Crystal	Space group	Case	Theory	Remark	Result
CaEu<sub>2</sub>As<sub>4</sub>(311) slab	#43	-	r²SCAN	on the As side of (311), N next to Ca and Eu, H to As and Ca	r2SCAN E<sub>act</sub> for NH<sub>3</sub>_ads dissociation 1.06 eV; r2SCAN NH<sub>3</sub>(g) dissociative chemisorption barrier 0.09 eV; E<sub>TS</sub> for NH<sub>3</sub> dissociation in r2SCAN 0.09 eV
ordered MgTe<sub>0.25</sub>Se<sub>0.75</sub>	#166	-	HSE	-	computed smallest valence-to-conduction band separation at the same k-point 2.10 eV; computed band gap in the presence of spin-orbit coupling 0.83 eV
KRh<sub>2</sub>Sb<sub>2</sub>	#139	-	r²SCAN+rVV10	-	computed band gap 0.0 eV
NdCuO3	R-3c	(10-17) surface	r²SCAN	may be polar	surface energy 1.5 J/m²
TiMoCo<sub>2</sub>Si<sub>2</sub>	#31	-	r²SCAN+rVV10	-	magnetic moment per atom 0.0 μB per atom
CaPbW<sub>2</sub>O<sub>8</sub>	#82	-	r²SCAN	-	volume per atom 14 A^3/atom
Pt<sub>3</sub>AgSn<sub>4</sub>	#64	-	r²SCAN	-	magnetic moment per atom 0.0 μB per atom
NiAs-type PtBi(10-10) slab	-	-	r²SCAN	-	vacuum work function 4.2 eV
Hf<sub>12</sub>TlPbGe<sub>4</sub>C<sub>6</sub>	#174	-	r²SCAN, harmonic	-	frequency of the lowest-lying optic mode at the Brillouin-zone centre (r²SCAN, imaginary taken as negative) 53 cm-1; max. phonon frequency at q = 0 (r2SCAN, without NAC) 620 cm-1; softest cell-doubling zone-boundary phonon in r2SCAN (imaginary frequencies given as negative) 31 cm-1; softest unstable phonon frequency calculated with the r2SCAN functional (negative, or 0 if there is none) 0 cm-1; ω<sub>max</sub> (r2SCAN) 620 cm-1; average phonon frequency ⟨ω⟩ calculated with r2SCAN 245 cm-1
Sr<sub>2</sub>AuO<sub>3</sub>	#12	-	HSE	-	computed smallest valence-to-conduction band separation at the same k-point 2.08 eV; computed band gap in the presence of spin-orbit coupling 1.70 eV
Er<sub>3</sub>NiPd	#146	interstitial hydrogen (H<sub>i</sub>)	r²SCAN	4f moments left out	binding energy of an extra hydrogen atom to the host lattice 1.05 eV; relaxation volume of one H interstitial 0.5 Å³; change in total magnetization of the cell upon insertion of one H atom 0.00 μB
Hf3In2B4	P-3m1	-	r²SCAN	-	E<sub>form</sub> -0.7 eV per atom